- W₂Mo [I4/mmm, tetragonal], (100) surface plane, 11.0 Å thin film: DFT (PBEsol) calculated band gap 0.0 eV